First-principles data

We ran r2SCAN on CuGaTeS [Cc] and found that its lattice thermal conductivity in its best direction at 300 K by the Boltzmann equation in r2SCAN is 8.98 W/(m K).